Computed values

- wurtzite-type AlN with zinc substituted on 8.33% and hafnium on 8.33% of the cation sites, Al40Zn4Hf4N48 SQS (one configuration), (0001) film strained biaxially by -2%, homogeneous +P to -P or reverse switching through the layered hexagonal structure: r²SCAN (remark: not checked against measurements) switching barrier 508.8 meV per formula unit, energy of the reversed state relative to the start, with the dopants left in place 4.6 meV per formula unit, spontaneous polarization (half the charge switched along c) 136.1 μC/cm²
- ZrO2:Mg (Pca2₁, 6.25% cation-site substitution, 3.12% of O sites vacant for charge balance), (001)-oriented film at 0% biaxial strain, single Zr30Mg2O62 special quasirandom structure, lowest unconstrained polarization-switching path found for 32 formula units: r²SCAN+rVV10 (remark: not checked against measurements; the polar phase is strongly distorted; its saddle is one of uniform reversal) switching barrier 12.3 meV per formula unit